Calculated properties

crystal	space group	system	method	energy in PBEsol above the mixture of its competing phases [meV per atom]
Al4Ba	I4/mmm	compare: mixture	PBEsol against the same mixture	-91
AsCa2Pd8	P4/mmm	compare: mixture	PBEsol against the same mixture	39
BPbRh3	Pm-3m	compare: mixture	PBEsol against the same mixture	44
BaLa2MgO5	I4/mcm	compare: mixture	PBEsol against the same mixture	30
ZrPt5GaAl	I4mm	compare: mixture	PBEsol against the same mixture	21
Ge7Rh3	Im-3m	compare: mixture	PBEsol against the same mixture	-28